ScAlN2 (I4_1/amd), +1.5% biaxial strain in the (001) plane; r2SCAN; lattice constant a 4.439 angstrom; cell parameter along the c axis 8.294 angstrom; theoretical density 4.063 g/cm^3; average nearest-neighbor distance 2.018 angstrom; shortest bond length from Al to its first coordination sphere 1.963 angstrom; maximum first-shell bond length around aluminum 2.222 angstrom
Cu2ZnCdV2O8 (C2/m); r2SCAN; lattice constant a 8.787 angstrom; unit cell dimension b 5.804 angstrom; cell parameter along the c axis 6.408 angstrom; theoretical density 5.434 g/cm^3; average nearest-neighbor distance 1.818 angstrom; β angle of the conventional unit cell 90.35 °
Zr2SnS5Se (P3m1), at 1 GPa; r²SCAN+D3(BJ); lattice constant a 3.671 angstrom; cell parameter along the c axis 17.38 angstrom; theoretical density 4.423 g/cm^3; average nearest-neighbor distance 2.573 angstrom; shortest bond length from Se to its first coordination sphere 2.677 angstrom; maximum first-shell bond length around selenium 2.677 angstrom
magnesium orthosilicate (Mg2SiO4) (Cmc2_1), at 15 GPa; r2SCAN; lattice constant a 2.706 angstrom; unit cell dimension b 9.140 angstrom; cell parameter along the c axis 9.177 angstrom; theoretical density 4.117 g/cm^3; average nearest-neighbor distance 1.814 angstrom; shortest bond length from Si to its first coordination sphere 1.688 angstrom [observed: Mg2SiO4 (olivine, Pnma) at ambient pressure: density = 3.217 g/cm³]